Calculated properties

Calculations on Ga$_{2}$TeSe (space group P$\bar{6}$m2) (P$\bar{6}$m2-type order, 5% pairs of dissimilar atoms) with PBE+rVV10L (remark: doubtful: it includes the strain energy of another functional's geometry) yield an energy relative to the P-6m2 order with 30% unlike pairs of -0.014 meV/atom.